crystal & symmetry & functional & result \\
\hline
La2Ni3Si & P63/mmc, No. 194 & DFT-r2SCAN & number of electrons in occupied 5d states per La atom 2.5; occupied La 5d band center relative to the Fermi level -2.51 eV; number of electrons in occupied 4f states per La atom 0.3; occupied La 4f band center relative to the Fermi level -1.62 eV; number of electrons in occupied 3d states per Ni atom 8.8; occupied Ni 3d band center relative to the Fermi level -1.90 eV \\
zirconium digermanide & Cmcm, No. 63 & DFT-r2SCAN & number of electrons in occupied 4d states per Zr atom 3.2; occupied Zr 4d band center relative to the Fermi level -2.89 eV; number of electrons in occupied 4s states per Ge atom 1.4; occupied Ge 4s band center relative to the Fermi level -9.13 eV; number of electrons in occupied 4p states per Ge atom 2.7; occupied Ge 4p band center relative to the Fermi level -3.81 eV \\
Ca2HfWO6 & P21/c, No. 14 & r2SCAN+U & number of electrons in occupied 5d states per Hf atom 1.8; normalized first moment of the occupied Hf 5d projected density of states about the VBM -5.22 eV; number of electrons in occupied 5d states per W atom 3.6; normalized first moment of the occupied W 5d projected density of states about the VBM -4.16 eV; number of electrons in occupied 2p states per O atom 5.1; normalized first moment of the occupied O 2p projected density of states about the VBM -4.29 eV \\
Zr2Cu4GaAl & P-3m1 & DFT-r2SCAN & number of electrons in occupied 4d states per Zr atom 3.2; occupied Zr 4d band center relative to the Fermi level -2.38 eV; number of electrons in occupied 3d states per Cu atom 9.6; occupied Cu 3d band center relative to the Fermi level -3.68 eV; number of electrons in occupied 4s states per Ga atom 1.2; occupied Ga 4s band center relative to the Fermi level -7.10 eV \\
TaNbMo4 & Cmmm & DFT-r2SCAN & number of electrons in occupied 5d states per Ta atom 3.8; occupied Ta 5d band center relative to the Fermi level -2.38 eV; number of electrons in occupied 4d states per Nb atom 4.1; occupied Nb 4d band center relative to the Fermi level -2.40 eV; number of electrons in occupied 4d states per Mo atom 5.2; occupied Mo 4d band center relative to the Fermi level -2.45 eV \\
Y2RuPd & P4/mmm, No. 123 & DFT-r2SCAN & number of electrons in occupied 4d states per Y atom 2.0; occupied Y 4d band center relative to the Fermi level -2.21 eV; number of electrons in occupied 4d states per Ru atom 7.6; occupied Ru 4d band center relative to the Fermi level -1.59 eV; number of electrons in occupied 4d states per Pd atom 9.3; occupied Pd 4d band center relative to the Fermi level -3.55 eV \\
ZnGaAl14 & Amm2, No. 38 & DFT-r2SCAN & number of electrons in occupied 3d states per Zn atom 9.9; occupied Zn 3d band center relative to the Fermi level -7.95 eV; number of electrons in occupied 4s states per Ga atom 1.2; occupied Ga 4s band center relative to the Fermi level -5.99 eV; number of electrons in occupied 4p states per Ga atom 2.3; occupied Ga 4p band center relative to the Fermi level -4.39 eV \\
Y3Ni5Al19 & Cmcm, No. 63 & DFT-r2SCAN & number of electrons in occupied 4d states per Y atom 2.5; occupied Y 4d band center relative to the Fermi level -2.51 eV; number of electrons in occupied 3d states per Ni atom 8.9; occupied Ni 3d band center relative to the Fermi level -2.83 eV; number of electrons in occupied 3p states per Al atom 2.2; occupied Al 3p band center relative to the Fermi level -3.93 eV \\
Hf3RhCu2Al3 & P-62m, No. 189 & DFT-r2SCAN & number of electrons in occupied 3p states per Al atom 2.5; occupied Al 3p band center relative to the Fermi level -3.00 eV \\
Cs2V2O6·H2O & Pbcm & DFT-r2SCAN & number of electrons in occupied 5p states per Cs atom 6.0; normalized first moment of the occupied Cs 5p projected density of states about the VBM -5.64 eV; number of electrons in occupied 3d states per V atom 3.0; normalized first moment of the occupied V 3d projected density of states about the VBM -2.65 eV; number of electrons in occupied 2p states per O atom 4.8; normalized first moment of the occupied O 2p projected density of states about the VBM -1.76 eV \\
BaNi4Ga6 & P-6m2, No. 187 & DFT-r2SCAN & number of electrons in occupied 5p states per Ba atom 5.9; occupied Ba 5p band center relative to the Fermi level -13.01 eV; number of electrons in occupied 3d states per Ni atom 8.9; occupied Ni 3d band center relative to the Fermi level -1.87 eV; number of electrons in occupied 4s states per Ga atom 1.2; occupied Ga 4s band center relative to the Fermi level -6.31 eV \\
Co3Ni4Ir & C2/m & DFT-r2SCAN & number of electrons in occupied 3d states per Co atom 7.7; occupied Co 3d band center relative to the Fermi level -2.87 eV; number of electrons in occupied 3d states per Ni atom 8.8; occupied Ni 3d band center relative to the Fermi level -2.35 eV; number of electrons in occupied 5d states per Ir atom 8.0; occupied Ir 5d band center relative to the Fermi level -3.90 eV \\
Ti2CuZn6 & Cmmm, No. 65 & DFT-r2SCAN & number of electrons in occupied 3d states per Ti atom 3.2; occupied Ti 3d band center relative to the Fermi level -1.24 eV; number of electrons in occupied 3d states per Cu atom 9.8; occupied Cu 3d band center relative to the Fermi level -3.36 eV; number of electrons in occupied 3d states per Zn atom 10; occupied Zn 3d band center relative to the Fermi level -7.49 eV \\
denningite-type CuMnTe4O10 & - & r2SCAN+U & number of electrons in occupied 3d states per Cu atom 9.2; normalized first moment of the occupied Cu 3d projected density of states about the VBM -1.94 eV; number of electrons in occupied 3d states per Mn atom 5.2; normalized first moment of the occupied Mn 3d projected density of states about the VBM -1.84 eV; number of electrons in occupied 5s states per Te atom 1.4; normalized first moment of the occupied Te 5s projected density of states about the VBM -8.80 eV \\
double perovskite Cs2NaCeCl6 & - & r2SCAN+U & number of electrons in occupied 5p states per Cs atom 6.0; normalized first moment of the occupied Cs 5p projected density of states about the VBM -8.22 eV; number of electrons in occupied 5d states per Ce atom 1.6; number of electrons in occupied 4f states per Ce atom 1.2; normalized first moment of the occupied Ce 4f projected density of states about the VBM -0.27 eV; number of electrons in occupied 3p states per Cl atom 5.6 \\
LiLaO2 & P21/c & DFT-r2SCAN & number of electrons in occupied 5d states per La atom 1.2; normalized first moment of the occupied La 5d projected density of states about the VBM -1.96 eV; number of electrons in occupied 4f states per La atom 0.2; normalized first moment of the occupied La 4f projected density of states about the VBM -1.08 eV; number of electrons in occupied 2p states per O atom 4.9; normalized first moment of the occupied O 2p projected density of states about the VBM -1.38 eV \\
Cu5ZnGe & Cmmm, No. 65 & DFT-r2SCAN & number of electrons in occupied 3d states per Cu atom 9.8; occupied Cu 3d band center relative to the Fermi level -3.30 eV; number of electrons in occupied 3d states per Zn atom 10; occupied Zn 3d band center relative to the Fermi level -7.64 eV; number of electrons in occupied 4s states per Ge atom 1.6; occupied Ge 4s band center relative to the Fermi level -9.04 eV \\
Sr7Al13 & P-3m1, No. 164 & DFT-r2SCAN & number of electrons in occupied 3p states per Al atom 2.5; occupied Al 3p band center relative to the Fermi level -2.45 eV \\
MgZr4Ir5 & P4/mmm & DFT-r2SCAN & number of electrons in occupied 4d states per Zr atom 3.0; occupied Zr 4d band center relative to the Fermi level -3.58 eV; number of electrons in occupied 5d states per Ir atom 8.1; occupied Ir 5d band center relative to the Fermi level -3.34 eV \\
Lu2CTe & P63/mmc, No. 194 & DFT-r2SCAN & number of electrons in occupied 5d states per Lu atom 2.0; number of electrons in occupied 4f states per Lu atom 14; occupied Lu 4f band center relative to the Fermi level -4.73 eV; number of electrons in occupied 2p states per C atom 3.4; occupied C 2p band center relative to the Fermi level -2.02 eV; number of electrons in occupied 5s states per Te atom 1.6 \\
HfPtAu & P4/mmm, No. 123 & DFT-r2SCAN & number of electrons in occupied 5d states per Hf atom 3.0; occupied Hf 5d band center relative to the Fermi level -3.27 eV; number of electrons in occupied 5d states per Pt atom 9.0; occupied Pt 5d band center relative to the Fermi level -3.25 eV; number of electrons in occupied 5d states per Au atom 9.5; occupied Au 5d band center relative to the Fermi level -5.48 eV \\
Ca2FePt2 & Immm, No. 71 & DFT-r2SCAN & number of electrons in occupied 3d states per Fe atom 6.6; occupied Fe 3d band center relative to the Fermi level -3.09 eV; number of electrons in occupied 5d states per Pt atom 9.3; occupied Pt 5d band center relative to the Fermi level -3.41 eV \\
Tl4PbSe3 & I4/mcm, No. 140 & r2SCAN+rVV10 & number of electrons in occupied 6s states per Tl atom 1.7; normalized first moment of the occupied Tl 6s projected density of states about the VBM -5.21 eV; number of electrons in occupied 6p states per Tl atom 1.2; number of electrons in occupied 6s states per Pb atom 1.9; normalized first moment of the occupied Pb 6s projected density of states about the VBM -7.99 eV; number of electrons in occupied 6p states per Pb atom 1.6 \\
Sr3Mg2Cu2P4 & P-3m1, No. 164 & DFT-r2SCAN & number of electrons in occupied 3d states per Cu atom 9.8; normalized first moment of the occupied Cu 3d projected density of states about the VBM -3.15 eV; number of electrons in occupied 3p states per P atom 4.8; normalized first moment of the occupied P 3p projected density of states about the VBM -2.89 eV \\